First-principles data

Task: estimate the r²SCAN result for a (10-12)-oriented surface of gallium borate (space group P6322).
Answer: ionisation energy 7.4 eV

Task: estimate the r²SCAN result for Ba4Mo3O16As (space group C2).
Answer: cell volume per atom 17 Å³/atom

Task: estimate the HSEsol result for Sn3CaO7 (space group Cc).
Answer: cell volume per atom 12 Å³/atom

Q: What does r²SCAN give for Au2Ta12N11 (space group P63/mmc) (rich: N)?
A: The surface formation energy of the most favourable termination of the easiest face at the N-rich extreme is 0.67 J m⁻² and the work function of the most stable termination of the lowest-energy surface in the N-rich limit is 4.95 eV.